* ordered InP₀.₅As₀.₅ [Pca2₁], (110) slab, film 10.3 angstroms in thickness: HSE06 calculated direct band gap 0.662 eV